DFT results

We ran r²SCAN on Pt1 Rh1 Ta2 (I4/mmm, #139) and found that its zz component of the Pt electric-field-gradient tensor in its principal axis system is -7.20 ×10²¹ V/m² and its (Vxx − Vyy)/Vzz at the Pt site is 0.00.
When antisite niobium on the magnesium sublattice (NbMg) in Mg3 Nb2 O8 (Cmce, #64) (lattice site 4a (0 0 0), growth environment most favourable for its incorporation) is calculated with r2SCAN with HSE06 band edges, the energy of defect formation with the Fermi level at the gap centre is 0.51 eV.
When interstitial B in CaB4S7 (Pmn21) is calculated with r2SCAN with HSE06 band edges (remark: further charges may be stable), the triple donor level (3+/2+) above Ev is 0.77 eV, the triple donor level (3+/2+) below Ec is 3.00 eV, the double donor level (2+/+) above Ev is 1.82 eV, the double donor level (2+/+) below Ec is 1.95 eV, the transition level (+/−) above Ev is 2.13 eV and the transition level (+/−) below Ec is 1.64 eV.
We ran r²SCAN on double perovskite LiSm2OsO6 and found that its size of the Os NMR quadrupolar coupling CQ is 76.6 MHz and its maximum osmium nuclear quadrupole resonance (NQR) frequency is 41.4 MHz.
We ran r²SCAN on Au2 Co1 La5 (Pbam, #55) and found that its size of the Au NMR quadrupolar coupling CQ is 359 MHz and its maximum gold nuclear quadrupole resonance (NQR) frequency is 190 MHz.
We ran r2SCAN+rVV10 on Pnma ZrPtGe(100) on Fm-3m RbI(110) (remark: this method failed a lab check: work of separation) and found that its work of separation W_sep is 0.45 J m⁻².
When As2 P1 Sb1 (Pm, #6) is calculated with r2SCAN+rVV10, the r.m.s. amplitude of vibration of antimony parallel to the a axis at 298 K is 0.130 Å, the root-mean-square displacement of antimony atoms along b at 298 K is 0.100 Å, the 298 K rms displacement ⟨u_c²⟩^(1/2) of antimony atoms is 0.108 Å, the r.m.s. amplitude of vibration of arsenic parallel to the a axis at 298 K is 0.148 Å, the root-mean-square displacement of arsenic atoms along b at 298 K is 0.102 Å and the 298 K rms displacement ⟨u_c²⟩^(1/2) of arsenic atoms is 0.109 Å.
When an Ag(001) coating on B-terminated CuAl2-type Mo2B(001) is calculated with r2SCAN+rVV10, the equilibrium wetting angle θeq is 36 deg.
When Au1 Ba1 Ca1 Zn1 (Amm2, #38) is calculated with r²SCAN, the zz component of the Au electric-field-gradient tensor in its principal axis system is -17.4 ×10²¹ V/m², the (Vxx − Vyy)/Vzz at the Au site is 0.06, the size of the Au NMR quadrupolar coupling CQ is 231 MHz and the maximum gold nuclear quadrupole resonance (NQR) frequency is 115 MHz.
We ran r2SCAN+SOC on B2 Mn3 Zr1 (P6/mmm, #191) and found that its m_orb(Mn) for M ∥ c is 0.015 μB, its Zr orbital magnetic moment (spin quantization axis along a) is -0.015 μB and its Mn orbital magnetic moment (spin quantization axis along a) is 0.010 μB.
When Mn1 Rh1 (Pm-3m, #221) is calculated with r2SCAN+SOC, the MAE per unit volume is 0.60 MJ/m³ and the magnetic anisotropy ΔE is 0.11 meV per magnetic atom.
We ran r²SCAN on the 197Au nuclear gamma resonance (NGR) spectrum of Au4 Bi1 Y1 (P6/mmm, #191) and found that its quadrupole splitting (QS) at the Au site is 1.26 mm/s, its zz component of the Au electric-field-gradient tensor in its principal axis system is 11.9 ×10²¹ V/m² and its (Vxx − Vyy)/Vzz at the Au site is 0.00.
When the 189Os Mössbauer spectrum of Ho3Os (Pnma) is calculated with r²SCAN, the signed quadrupole coupling constant (QCC) of Os is 9.89 mm/s, the zz component of the Os electric-field-gradient tensor in its principal axis system is 13.9 ×10²¹ V/m² and the (Vxx − Vyy)/Vzz at the Os site is 0.14.
When substitutional aluminum on the germanium site (AlGe) in B6 Ge2 O16 Sr3 (P-1, #2) (at the chemical potential limit most favorable to the defect) is calculated with r2SCAN with HSE06 band edges (remark: further charges may be stable), the formation energy at the VBM for charge state 0 is 1.40 eV and the formation energy at the VBM for charge state -1 is 3.08 eV.
We ran r2SCAN with HSE06 band edges on antisite scandium on the niobium sublattice (ScNb) in Nb3 O24 Sc11 (P1, #1) (lattice site 1a (0.75 0.75 0.75), growth environment most favourable for its incorporation) (remark: further charges may be stable) and found that its formation energy at the VBM for charge state -2 is 4.50 eV.
When Au2 Hf1 Zn1 (P4/mmm, #123) is calculated with r²SCAN, the zz component of the Hf electric-field-gradient tensor in its principal axis system is 5.33 ×10²¹ V/m², the size of the Hf NMR quadrupolar coupling CQ is 434 MHz, the maximum hafnium nuclear quadrupole resonance (NQR) frequency is 93.0 MHz, the zz component of the Au electric-field-gradient tensor in its principal axis system is -8.45 ×10²¹ V/m² and the (Vxx − Vyy)/Vzz at the Au site is 0.00.
We ran r²SCAN on Na3Hg2IrO6 (C2/m) and found that its zz component of the Hg electric-field-gradient tensor in its principal axis system is 23.4 ×10²¹ V/m², its (Vxx − Vyy)/Vzz at the Hg site is 0.49, its size of the Hg NMR quadrupolar coupling CQ is 219 MHz, its maximum mercury nuclear quadrupole resonance (NQR) frequency is 114 MHz, its zz component of the Ir electric-field-gradient tensor in its principal axis system is 10.4 ×10²¹ V/m² and its (Vxx − Vyy)/Vzz at the Ir site is 0.04.
When spinel MgSc2S4(100) deposited on tetragonal Ba2HfS4(001) is calculated with r2SCAN+rVV10, the work of separation W_sep is 0.70 J m⁻².
When Al1 Au1 Nb1 (I4mm, #107) is calculated with r²SCAN, the zz component of the Au electric-field-gradient tensor in its principal axis system is -7.75 ×10²¹ V/m² and the (Vxx − Vyy)/Vzz at the Au site is 0.00.
When conduction electrons in Ba2 Ge1 (Pnma, #62) is calculated with HSE06+SOC, the highest power factor normalised by the relaxation time at 600 K is 10 ×10¹⁰ W/(m K² s) and the highest power factor normalised by the relaxation time at 900 K is 21 ×10¹⁰ W/(m K² s).
We ran r2SCAN+SOC on S1 V2 (P4/nmm, #129) and found that its MAE per unit volume is -0.13 MJ/m³ and its magnetic anisotropy ΔE is -0.017 meV per magnetic atom.
When Ir1 Ni1 Rh6 (C2/m, #12) is calculated with r²SCAN, the zz component of the Ir electric-field-gradient tensor in its principal axis system is -1.91 ×10²¹ V/m² and the (Vxx − Vyy)/Vzz at the Ir site is 0.93.
When Au1 Sb1 (Cmcm, #63) is calculated with r2SCAN+rVV10, the zz component of the Au electric-field-gradient tensor in its principal axis system is -14.2 ×10²¹ V/m², the (Vxx − Vyy)/Vzz at the Au site is 0.74, the size of the Au NMR quadrupolar coupling CQ is 188 MHz and the maximum gold nuclear quadrupole resonance (NQR) frequency is 102 MHz.
When KCuVBr5 (C2/c) is calculated with HSE, the computed band gap is 1.5 eV.
When Ag1 Cu1 In2 Se2 Te2 (C2, #5) is calculated with r2SCAN+rVV10, the r.m.s. amplitude of vibration of silver parallel to the a axis at 298 K is 0.178 Å, the root-mean-square displacement of silver atoms along b at 298 K is 0.167 Å, the 298 K rms displacement ⟨u_c²⟩^(1/2) of silver atoms is 0.173 Å, the r.m.s. amplitude of vibration of copper parallel to the a axis at 298 K is 0.156 Å, the root-mean-square displacement of copper atoms along b at 298 K is 0.149 Å and the 298 K rms displacement ⟨u_c²⟩^(1/2) of copper atoms is 0.151 Å.
We ran r2SCAN+SOC on C2 Mn6 N1 (P-31m, #162) and found that its m_orb(Mn) for M ∥ c is 0.013 μB and its Mn orbital magnetic moment (spin quantization axis along [1 −1 0]) is 0.012 μB.
We ran r2SCAN with HSE06 band edges on the niobium self-interstitial (Nb_i) in B-Nb2O5 (remark: further charges may be stable) and found that its luminescence band width at room temperature for capture of a hole by the defect with charge +4 is 0.70 eV.
When Co2 Ga3 V1 (P4/mmm, #123) is calculated with r2SCAN+SOC, the Co orbital magnetic moment (spin quantization axis along a) is 0.048 μB.
When substitutional silicon on the phosphorus site (SiP) in As1 Cd1 P1 (I2_12_12_1, #24) is calculated with HSE (remark: further charges may be stable), the transition level (+/−) above Ev is 0.29 eV and the transition level (+/−) below Ec is 0.86 eV.
We ran r2SCAN+U on EuNi2Si2 (I4/mmm) and found that its Néel temperature TN is 65 K, its MFA critical temperature Tc is 87 K, its Curie–Weiss θ is 16 K, its magnon bandwidth is 8.8 meV and its spin-wave velocity along the fastest direction is 2.7 km/s.
When Ca4 Cu1 Pt1 (C2/c, #15) is calculated with r²SCAN, the zz component of the Pt electric-field-gradient tensor in its principal axis system is -13.0 ×10²¹ V/m² and the (Vxx − Vyy)/Vzz at the Pt site is 0.57.
We ran r²SCAN on rock-salt NpN and found that its Np–N nearest-neighbor distance is 2.49 Å.